Simulation summary

We ran r2SCAN on 312 MAX phase Hf3SnC2 (remark: metallic, and in good metals electrons carry most of the heat) and found that its bulk over shear modulus is 1.43, its longitudinal sound speed is 5.25 km/s, its transverse sound speed is 3.16 km/s, its mean sound speed is 3.50 km/s, its Debye temperature is 416 K and its minimum lattice thermal conductivity is 1.0 W/(m K).
When FrTmHgSe3 (Cmcm) is calculated with r²SCAN+rVV10 shifted to the HSE06 gap, the refractive index at long wavelengths is 2.44, the electronic permittivity is 5.97, the refractive index at 589 nm is 2.66, the birefringence at long wavelengths is 0.216, the birefringence at 589 nm is 0.313 and the onset of direct absorption at 1 per μm is 2.36 eV.
When Nb2Co2Ir (P4/mbm) is calculated with r2SCAN, the wavelength (dip in reflectance) is 520 nm and the reflectance (dip in reflectance) is 54 %.
We ran r2SCAN on AgAu3Si (Amm2) and found that its resistivity times mean free path along worst axis is 30.1 ×10⁻¹⁶ Ω m².
When VMn2Rh (P4/mmm) is calculated with r2SCAN, the plasma frequency is 4.49 eV, the rms Fermi velocity is 5.28 ×10⁵ m/s, the resistivity times mean free path is 13.8 ×10⁻¹⁶ Ω m², the lowest plasma frequency is 4.46 eV, the highest plasma frequency is 4.56 eV and the resistivity times mean free path along best axis is 13.1 ×10⁻¹⁶ Ω m².
When La3Ag4Al2 (C2/m) is calculated with r2SCAN, the colour CIELAB (L*) is 80, the colour CIELAB (a*) is 0.00, the colour CIELAB (b*) is 6 and the colour CIELAB (C*) is 6.
When FeTiF6 (C2) is calculated with r²SCAN+U, the Neel temperature is 2.8 K, the mean field temperature is 4.1 K, the Curie Weiss temperature is -4.3 K, the magnon bandwidth is 0.60 meV and the fastest magnon speed is 0.45 km/s.
When NaSi2O4(OH)·H2O (Fdd2) is calculated with r2SCAN, the field gradient Vzz (Na) is -0.90 ×10²¹ V/m², the field gradient's asymmetry (Na) is 0.13, the quadrupole coupling size (Na) is 2.25 MHz and the highest NQR line (Na) is 1.13 MHz.
When TiNbCu2Sn4 (P4mm) is calculated with r2SCAN, the states at the Fermi level is 0.30 per eV per atom.
When Y2Ru5GeB2 (P4/mbm) is calculated with r2SCAN, the interband ε2 (0.5 eV) is 71, the interband ε2 (0.75 eV) is 46, the interband ε2 (1 eV) is 26, the interband ε2 (1.25 eV) is 20, the interband ε2 (1.5 eV) is 18 and the interband ε2 (2 eV) is 13.
We ran r2SCAN on Y6GeSi2S3 (C2/m) and found that its resistivity times mean free path along worst axis is 65.1 ×10⁻¹⁶ Ω m².
We ran r2SCAN on Sc5Ir4Cu (P4/mmm) and found that its energy of formation is -1.0 eV per atom.
We ran r2SCAN on AcAgHg2F8 (I-4m2) and found that its hole mass (in the ab plane) is 26 m_e.
When SrPd6Sn4 (P-6m2) is calculated with r2SCAN, the resistivity times mean free path along worst axis is 26.0 ×10⁻¹⁶ Ω m².
When Ba2IrO6 (P63mc) is calculated with r2SCAN, the states at the Fermi level per eV per atom of its element (Ba 5d) is 0.075, the states at the Fermi level per eV per atom of its element (Ir 5d) is 1.14 and the states at the Fermi level per eV per atom of its element (O 2p) is 0.33.
We ran r2SCAN on Pd8Cu2Au3 (P2/m) and found that its unscreened plasma energy of free electrons is 3.63 eV, its least unscreened plasma energy over polarisations is 3.15 eV, its plasmonic quality −ε1/ε2 at 633 nm is 0.45, its sunlight absorbed by an opaque piece is 34 %, its daylight through a 10 nm film is 25 % and its width of hyperbolic range is 0.00 eV.
We ran r2SCAN on Y2Mg3Ag9 (C222) and found that its electrons per atom (filled shells, Y 4d) is 2.2, its band centre from the Fermi level (filled shells, Y 4d) is -2.17 eV, its electrons per atom (filled shells, Ag 4d) is 9.8 and its band centre from the Fermi level (filled shells, Ag 4d) is -5.15 eV.
When NbBSe (R-3m) is calculated with r²SCAN+rVV10 (remark: metallic, and in good metals electrons carry most of the heat), the bulk over shear modulus is 1.50, the longitudinal sound speed is 4.67 km/s, the transverse sound speed is 2.77 km/s, the mean sound speed is 3.07 km/s, the Debye temperature is 369 K and the minimum lattice thermal conductivity is 0.93 W/(m K).
We ran r²SCAN+U on CoSnF4 (P-1) and found that its mean Bader charge (Co) is 1.56 e, its mean Bader charge (Sn) is 1.62 e and its mean Bader charge (F) is -0.79 e.
We ran r2SCAN on SmCoSi3 (I4mm) and found that its mean Bader basin volume (Sm) is 17.0 Å³, its mean Bader basin volume (Co) is 14.8 Å³ and its mean Bader basin volume (Si) is 15.9 Å³.
When SrSnSe2 (Pmn21) is calculated with r²SCAN+rVV10, the energy of formation is -1.4 eV per atom.
When RbNp2Cl8 (P-1) is calculated with r²SCAN+U, the theoretical band gap with spin-orbit coupling is 0.00 eV.
When Ba6RhAs2I3 (C2/m) is calculated with r²SCAN+rVV10, the volume is 40 Å³ per atom.
When Zr4Cu3Zn (P4/mmm) is calculated with r2SCAN, the site moments (Zr) is 0.36 μB.
We ran r²SCAN+U on Rb2LiPuBr6 (P21/c) and found that its mean Bader basin volume (Rb) is 29.9 Å³, its mean Bader basin volume (Li) is 4.1 Å³, its mean Bader basin volume (Pu) is 21.2 Å³ and its mean Bader basin volume (Br) is 42.0 Å³.
We ran r2SCAN on LaAgC (C2/m) and found that its shear modulus is 20.8 GPa, its Young's modulus is 56.6 GPa, its Poisson ratio is 0.36, its density is 6.87 g/cm³, its hydrostatic bulk modulus is 62.5 GPa and its universal anisotropy index is 1.5.
We ran r2SCAN on LaPt2In7 (I4/mmm) and found that its width of hyperbolic range is 0.00 eV and its mean interband ε2 from 800 to 2500 nm is 37.
When PbFe2V2O8F2 (C2/m) is calculated with HSE06, the theoretical least direct gap is 3.13 eV and the theoretical band gap with spin-orbit coupling is 3.11 eV.
We ran r²SCAN+rVV10 on C7H11NO8Sr (P-1) and found that its bulk over shear modulus is 2.51, its longitudinal sound speed is 4.84 km/s, its transverse sound speed is 2.47 km/s, its mean sound speed is 2.76 km/s, its Debye temperature is 394 K and its minimum lattice thermal conductivity is 1.2 W/(m K).
When Na2CuF6 (P21/c) is calculated with r2SCAN, the electron mass (at 7° from the normal to the ab plane) is 33 m_e.
We ran r²SCAN+U on Li4UF8 (Pnma) and found that its site moments (U) is 1.66 μB.
When Sc2NiRu3 (R-3m) is calculated with r2SCAN, the shear modulus is 65.9 GPa, the Young's modulus is 177 GPa, the Poisson ratio is 0.35, the density is 8.09 g/cm³, the hydrostatic bulk modulus is 191 GPa and the universal anisotropy index is 0.61.